DFT results

Formula; System; Theory; Remark; Result
the aqueous oxidation of the Si-Si bond of Si(SiH3)2F-SiH3 (a cluster model of silicon) by H2SO5; 3 further explicit waters, etchant at 1 mol/L, its parts already together, multistep oxidation; PBE0-D3(BJ)/SMD//B3LYP-D4; this method missed its lab check; "Gibbs energy change ΔG for forming the prereaction complex from the separated reactants at 25 °C 27.5 kJ mol⁻¹; ΔG(INT) vs. separated reactants (adduct, 25 °C) 87.7 kJ mol⁻¹; Gibbs free energy change from the separate reactants to transition state 2 (Si–O bond formation, Si–Si and O–O bond rupture, H transfer) at 25 °C 98.4 kJ mol⁻¹; free energy of the product complex with respect to the isolated reactants at 25 °C -472.0 kJ mol⁻¹"
oxidation reaction of SiH₂(OH)-GeH₃ (cluster representation of SiGe) at its Si–Ge bond with the aqueous H₂O₂/F⁻ system; 3 further explicit waters, etchant at 1 mol/L, its parts already together, multistep oxidation; LC-ωPBE-D3(BJ)/SMD//B3LYP-D4; this method missed its lab check; "Gibbs energy change ΔG for forming the prereaction complex from the separated reactants at 25 °C 9.0 kJ mol⁻¹; G(TS1) − G(separated reactants) for Si–O bond formation with H transfer at 25 °C 51.4 kJ mol⁻¹; Gibbs energy change from the separated reactants to the first intermediate (adduct) at 25 °C 44.0 kJ mol⁻¹; free energy of the second transition state (2 hydrogen transfers) with respect to the isolated reactants at 25 °C 49.6 kJ mol⁻¹; ΔG of the second intermediate vs. separated reactants (adduct, 25 °C) 42.2 kJ mol⁻¹; Gibbs energy of the third transition state relative to the separated reactants (Ge-O forming, Si-Ge breaking, O-O breaking and H transfer, 25 °C) 91.8 kJ mol⁻¹"
Si–H bond-breaking reaction of SiH(OH)₂-H with water in the aqueous phase; 3 further explicit waters, in pure water, associative path; r²SCAN-D4/SMD//B3LYP-D4; this method missed its lab check; "Gibbs energy change ΔG for forming the prereaction complex from the separated reactants at 25 °C 6.7 kJ mol⁻¹; ΔG(INT) vs. separated reactants (adduct, 25 °C) 69.5 kJ mol⁻¹; ΔG‡ of TS2 (Si–H scission with H transfer, 25 °C) measured from the separated reactants 77.4 kJ mol⁻¹; free energy of the product complex with respect to the isolated reactants at 25 °C -86.5 kJ mol⁻¹"
Si-O bond breaking by F⁻(aq) in SiO₂ modeled as a Si(OH)₂F-OSi(OH)₃ cluster; 4 further explicit waters, etchant at 1 mol/L, associative path; LC-ωPBE-D3(BJ)/SMD//B3LYP-D4; this method missed its lab check; "Gibbs energy change ΔG for forming the prereaction complex from the separated reactants at 25 °C -10.4 kJ mol⁻¹; activation free energy from the separated reactants to the first transition state (Si–F bond formation) at 25 °C 19.7 kJ mol⁻¹; ΔG(INT) vs. separated reactants (adduct, 25 °C) -7.3 kJ mol⁻¹; G(TS2) − G(separated reactants) for the Si–O bond-breaking step at 25 °C 56.4 kJ mol⁻¹; free energy of the product complex with respect to the isolated reactants at 25 °C 4.4 kJ mol⁻¹"
cleavage of the Si–Si bond in the Si cluster model Si(SiH₃)F₂-SiH₃ by aqueous HF₂⁻; 4 further explicit waters, etchant at 1 mol/L, associative path; LC-ωPBE-D3(BJ)/SMD//B3LYP-D4; this method missed its lab check; "Gibbs energy change ΔG for forming the prereaction complex from the separated reactants at 25 °C 20.4 kJ mol⁻¹; Gibbs energy change from the separated reactants to the first intermediate (adduct) at 25 °C 2.3 kJ mol⁻¹; ΔG_TS2 (Si-F bond forming + H transfer, T = 25 °C, relative to the free reactants) 35.8 kJ mol⁻¹; ΔG of the second intermediate vs. separated reactants (adduct, 25 °C) 26.2 kJ mol⁻¹; ΔG of the third saddle point relative to separated reactants, breaking of the Si-Si bond, 25 °C 72.0 kJ mol⁻¹; free-energy change for forming the third intermediate (cleaved bond, new group at the reaction centre) from the separated reactants at 25 °C 44.0 kJ mol⁻¹"
Ga-N bond cleavage of GaCl₂(H₂O)-NHGa(OH)₂(H₂O) by aqueous H₂O₂ on a path conserving the O-O bond of H₂O₂, with GaCl₂(H₂O)-NHGa(OH)₂(H₂O) a cluster model of GaN; 3 further explicit waters, etchant at 1 mol/L, a path on which the metal first binds the new group; ωB97M-V/C-PCM//B3LYP-D4; "this method missed its lab check; includes the metal's uptake of water; the metal may hold too few waters; forms with a further bridge, which can be much lower, were left out"; "Gibbs energy change ΔG for forming the prereaction complex from the separated reactants at 25 °C 2.8 kJ mol⁻¹; G(TS1) − G(separated reactants) for Ga–O bond formation with H transfer at 25 °C 18.3 kJ mol⁻¹; Gibbs free energy of the intermediate (bond intact, new non-water ligand on the metal) relative to the separated reactants at 25 °C -4.2 kJ mol⁻¹; G(TS2) − G(separated reactants) for the Ga–N bond-breaking step at 25 °C 63.4 kJ mol⁻¹; free energy of the product complex with respect to the isolated reactants at 25 °C -1.3 kJ mol⁻¹"
the aqueous cleavage of the Si-H bond of SiH2(SiH3)-H (a cluster model of silicon) by OH⁻ with N(CH3)4⁺; 3 further explicit waters, etchant at 1 mol/L, its parts already together, associative path; r²SCAN-D4/SMD//B3LYP-D4; this method missed its lab check; "Gibbs energy change ΔG for forming the prereaction complex from the separated reactants at 25 °C 28.7 kJ mol⁻¹; activation free energy from the separated reactants to the first transition state (Si–O bond formation) at 25 °C 46.8 kJ mol⁻¹; ΔG(INT) vs. separated reactants (adduct, 25 °C) 33.5 kJ mol⁻¹; ΔG‡ of TS2 (Si–H scission with H transfer, 25 °C) measured from the separated reactants 53.8 kJ mol⁻¹; free energy of the product complex with respect to the isolated reactants at 25 °C -62.6 kJ mol⁻¹"
aqueous cleavage of the Ge-O bond of Ge(OH)3-OSiH3 (a cluster model of SiGe's oxide) by oxalic acid; 3 further explicit waters, etchant at 1 mol/L, associative path; LC-ωPBE-D3(BJ)/SMD//B3LYP-D4; this method missed its lab check; "Gibbs energy change ΔG for forming the prereaction complex from the separated reactants at 25 °C 28.0 kJ mol⁻¹; activation free energy from the separated reactants to the first transition state (Ge–O bond formation) at 25 °C 49.0 kJ mol⁻¹; Gibbs energy change from the separated reactants to the first intermediate (adduct) at 25 °C 44.4 kJ mol⁻¹; G(TS2) − G(separated reactants) for H transfer at 25 °C 46.4 kJ mol⁻¹; ΔG of the second intermediate vs. separated reactants (adduct, 25 °C) 18.3 kJ mol⁻¹; ΔG‡(TS3) relative to separated reactants (Ge–O formation + 3 H transfers, 25 °C) 54.8 kJ mol⁻¹"
acidic Si-O hydrolysis of SiF₃-OHf(OH)₃ (Hf silicate cluster) with H₃O⁺(aq); 3 further explicit waters, etchant at 1 mol/L, associative path; ωB97M-V/C-PCM//B3LYP-D4; "this method missed its lab check; includes the metal's uptake of water; the metal may hold too few waters; forms with a further bridge, which can be much lower, were left out"; "Gibbs energy change ΔG for forming the prereaction complex from the separated reactants at 25 °C -72.0 kJ mol⁻¹; G(TS1) − G(separated reactants) for Si–O bond formation with H transfer at 25 °C -44.2 kJ mol⁻¹; Gibbs energy change from the separated reactants to the first intermediate (adduct) at 25 °C -53.1 kJ mol⁻¹; free energy of the second transition state (2 hydrogen transfers) with respect to the isolated reactants at 25 °C -12.4 kJ mol⁻¹; ΔG of the second intermediate vs. separated reactants (adduct, 25 °C) -45.3 kJ mol⁻¹; Gibbs free energy of TS3 (Si-O bond cleavage) relative to the separated reactants at 25 °C -37.4 kJ mol⁻¹"
hydrolysis of the Zr–O bond in the ZrO₂ cluster model Zr(OH)₃-OZr(OH)₃ by H2O in aqueous solution; 3 further explicit waters, in pure water, hydrolysis; ωB97M-V/C-PCM//B3LYP-D4; "this method missed its lab check; includes the metal's uptake of water; the metal may hold too few waters; forms with a further bridge, which can be much lower, were left out"; "Gibbs energy change ΔG for forming the prereaction complex from the separated reactants at 25 °C -132.0 kJ mol⁻¹; Gibbs free energy of activation for Zr–O bond cleavage at 25 °C relative to the separated reactants -73.4 kJ mol⁻¹; free energy of the product complex with respect to the isolated reactants at 25 °C -84.5 kJ mol⁻¹"
tin–oxygen bond rupture by H₂O₂ in water, with the oxygen–oxygen bond preserved, for the SnF₃–OSi(OH)₃ cluster representing tin silicate; 3 further explicit waters, etchant at 1 mol/L, a path on which the metal first binds the new group; ωB97M-V/SMD//B3LYP-D4; "this method missed its lab check; includes the metal's uptake of water; the metal may hold too few waters; forms with a further bridge, which can be much lower, were left out"; "Gibbs energy change ΔG for forming the prereaction complex from the separated reactants at 25 °C -110.2 kJ mol⁻¹; activation free energy from the separated reactants to the first transition state (Sn–O bond formation) at 25 °C -67.5 kJ mol⁻¹; ΔG for forming the first intermediate, with the bond unbroken and a new non-water ligand on the metal, from the separate reactants at 25 °C -102.0 kJ mol⁻¹; free energy of the second transition state (2 hydrogen transfers) with respect to the isolated reactants at 25 °C -85.1 kJ mol⁻¹; Gibbs free energy change at 25 °C from the separated reactants to the second intermediate, with the bond intact and a new non-water ligand on the metal center -93.2 kJ mol⁻¹; Gibbs free energy of TS3 (Sn-O bond cleavage) relative to the separated reactants at 25 °C -49.5 kJ mol⁻¹"
the aqueous cleavage of the Si-O bond of Si(CH2NH2)(OH)2-OSiH3 (a cluster model of a low-k film or a silane's monolayer) by F⁻; 3 further explicit waters, etchant at 1 mol/L, associative path; ωB97M-V/SMD//B3LYP-D4; this method missed its lab check; "Gibbs energy change ΔG for forming the prereaction complex from the separated reactants at 25 °C 15.2 kJ mol⁻¹; activation free energy from the separated reactants to the first transition state (Si–F bond formation) at 25 °C 33.2 kJ mol⁻¹; ΔG(INT) vs. separated reactants (adduct, 25 °C) 28.0 kJ mol⁻¹; G(TS2) − G(separated reactants) for the Si–O bond-breaking step at 25 °C 57.9 kJ mol⁻¹; free energy of the product complex with respect to the isolated reactants at 25 °C 30.0 kJ mol⁻¹"
the aqueous cleavage of the Si-Ge bond of SiH2(GeH3)-GeH3 (a cluster model of SiGe) by HF; 1 further explicit water, etchant at 1 mol/L, associative path; ωB97M-V/C-PCM//B3LYP-D4; this method missed its lab check; "Gibbs energy change ΔG for forming the prereaction complex from the separated reactants at 25 °C 38.2 kJ mol⁻¹; ΔG(INT) vs. separated reactants (adduct, 25 °C) 158.2 kJ mol⁻¹; free energy of the second transition state (Si–Ge bond breaking and hydrogen transfer) with respect to the isolated reactants at 25 °C 161.7 kJ mol⁻¹"
H₃PO₄-mediated Si–N bond cleavage in the Si(NH₂)₂(OH)-NHSiH₃ cluster model of SiN_x in water; 6 further explicit waters, etchant at 1 mol/L, associative path; PBE0-D3(BJ)/SMD//B3LYP-D4; this method missed its lab check; "Gibbs energy change ΔG for forming the prereaction complex from the separated reactants at 25 °C -21.5 kJ mol⁻¹; activation free energy from the separated reactants to the first transition state (Si–O bond formation) at 25 °C 12.7 kJ mol⁻¹; Gibbs energy change from the separated reactants to the first intermediate (adduct) at 25 °C -30.5 kJ mol⁻¹; free energy of the second transition state (2 hydrogen transfers) with respect to the isolated reactants at 25 °C -15.7 kJ mol⁻¹; ΔG of the second intermediate vs. separated reactants (adduct, 25 °C) -59.2 kJ mol⁻¹; ΔG(isolated reactants → TS3) at 25 °C with the Si-O bond forming in TS3 -11.0 kJ mol⁻¹"
the aqueous cleavage of the Si-Si bond of SiF3-SiH2BH3⁻ (a cluster model of boron-doped silicon) by OH⁻; 3 further explicit waters, etchant at 1 mol/L, associative path; PBE0-D3(BJ)/SMD//B3LYP-D4; "this method missed its lab check; continuum solvation is poor at so high a charge"; "Gibbs energy change ΔG for forming the prereaction complex from the separated reactants at 25 °C 36.3 kJ mol⁻¹; ΔG(INT) vs. separated reactants (adduct, 25 °C) -23.7 kJ mol⁻¹; G(TS2) − G(separated reactants) for Si–Si cleavage with H transfer at 25 °C 94.5 kJ mol⁻¹; free energy of the product complex with respect to the isolated reactants at 25 °C -129.3 kJ mol⁻¹"
aqueous-phase reaction of F⁻ with SiH₂(SiH₃)-SiH₃ (Si cluster model) that breaks the Si-Si bond; 2 further explicit waters, etchant at 1 mol/L, associative path; PBE0-D3(BJ)/SMD//B3LYP-D4; this method missed its lab check; "Gibbs energy change ΔG for forming the prereaction complex from the separated reactants at 25 °C 33.5 kJ mol⁻¹; activation free energy from the separated reactants to the first transition state (Si–F bond formation) at 25 °C 52.9 kJ mol⁻¹; Gibbs energy change from the separated reactants to the first intermediate (adduct) at 25 °C 46.0 kJ mol⁻¹; ΔG(IM2) relative to isolated reactants (bond cleaved, new group on central atom, T = 25 °C) 91.8 kJ mol⁻¹; third transition-state free energy at 25 °C for silicon–oxygen bond formation with hydrogen transfer, referenced to infinitely separated reactants 89.5 kJ mol⁻¹; free energy of the product complex with respect to the isolated reactants at 25 °C -15.0 kJ mol⁻¹"